DFT results

compound; case; theory; remark; result
HCl adsorbed on GaN(10-10) with one OH on each top Ga and one H on each top N; coverage 1.01 per nm², reacted: split into Cl (unbound) and H (on O), 1 Cl-H bond opened; r2SCAN+rVV10; -; nonlocal vdW term of the adsorption energy -0.16 eV
ZnMe2 adsorbed on bare Cu(111); coverage 1.14 per nm², reacted: split into ZnCH3 (on Cu) and CH3 (on Cu), 1 Zn-C bond opened; r2SCAN+rVV10; -; nonlocal vdW term of the adsorption energy -0.38 eV
ClF3 adsorption complex on O-terminated TiN(111), with the O overlayer continuing the N sublattice at 1 ML and one third of its atoms bonded to H; coverage 1.08 per nm², reacted: split into Cl (on Ti), 2 × F (on Ti) and HF (with H from the surface, unbound), 3 Cl-F bonds opened; r2SCAN+rVV10; an idealized termination; nonlocal vdW term of the adsorption energy -0.11 eV
adsorption structure of Cl2 on unterminated cubic TaN(100), distorted; coverage 0.65 per nm², reacted: split into 2 × Cl (on Ta), 1 Cl-Cl bond opened; r2SCAN+rVV10; "the thin slab distorts; the surface is metastable, as it has a lower form"; nonlocal vdW term of the adsorption energy -0.17 eV
CF2 adsorbed on bare rutile SnO2(110); coverage 0.78 per nm², intact; r2SCAN+rVV10; "electrons probably enter the slab's conduction band, so it's sensitive to the cell and method; a lower structure may have been missed; a bond of the surface opens"; "nonlocal vdW term of the adsorption energy -0.21 eV; change in zero-point energy upon adsorption 0.15 eV; ω_max of the adsorbate (harmonic) 1224 1/cm"
XeF2 adsorbed on the bare (111) facet of Ir; coverage 0.98 per nm², reacted: split into Xe (on Ir) and 2 × F (on Ir), 2 Xe-F bonds opened; r2SCAN+rVV10; -; nonlocal vdW term of the adsorption energy -0.38 eV
F2 on Ge(100)-(2×1) with each dimer atom capped by a single H; coverage 0.78 per nm², reacted: split into HF (with H from the surface, unbound) and F (on Ge), 1 F-F bond opened; r2SCAN+rVV10; -; nonlocal vdW term of the adsorption energy -0.10 eV
OH adsorbed on β-Si3N4(0001) with 6.0 OH and 6.0 NH per nm²; adsorbed as the whole molecule, 0.67 per square nanometre; r2SCAN+rVV10; "a self-trapped state could be lower; the gap nearly closes, so it's sensitive to the cell and method; the surface is metastable, as it has a lower form; at best metastable, as a reacted form is lower in r2SCAN+rVV10"; "nonlocal vdW term of the adsorption energy -0.08 eV; change in zero-point energy upon adsorption 0.15 eV; ω_max of the adsorbate (harmonic) 3824 1/cm"
SiH3Cl adsorbed on the bare (111) facet of Rh; coverage 1.01 per nm², reacted: split into SiCl (on Rh) and 3 × H (on Rh), 3 Si-H bonds opened; r2SCAN+rVV10; -; nonlocal vdW term of the adsorption energy -0.39 eV
adsorbed Cl2 on unpassivated Si(100) with a p(2×2) buckled-dimer reconstruction; coverage 0.85 per nm², reacted: split into 2 × Cl (on Si), 1 Cl-Cl bond opened; r2SCAN+rVV10; -; nonlocal vdW term of the adsorption energy -0.16 eV
Mo(NMe2)4 adsorbed on bare α-MoO3(010); adsorbed as the whole molecule, 0.77 per square nanometre; r2SCAN+rVV10; electrons probably enter the slab's conduction band, so it's sensitive to the cell and method; nonlocal vdW term of the adsorption energy -0.80 eV
H3SiNMe2 adsorbed on the clean Ti(0001) surface; coverage 0.84 per nm², reacted: split into SiC2H6N (on Ti) and 3 × H (on Ti), 3 Si-H bonds opened; r2SCAN+rVV10; "the slab's magnetism is unchecked; the slab's magnetism is probably much exaggerated"; nonlocal vdW term of the adsorption energy -0.37 eV
atomic H adsorbed on fluorinated wurtzite ZnO(0001), with 5.6 bridging F per nm²; coverage 0.92 per nm²; r2SCAN+rVV10; "a self-trapped state could be lower; the gap nearly closes, so it's sensitive to the cell and method; the slab has an unscreened polarization field; a bond of the surface opens"; "nonlocal vdW term of the adsorption energy -0.03 eV; change in zero-point energy upon adsorption 0.24 eV; ω_max of the adsorbate (harmonic) 1427 1/cm"
GeCl4 adsorbed on the bare (110) facet of W; coverage 0.88 per nm², reacted: split into GeCl (on W) and 3 × Cl (on W), 3 Ge-Cl bonds opened; r2SCAN+rVV10; -; nonlocal vdW term of the adsorption energy -0.79 eV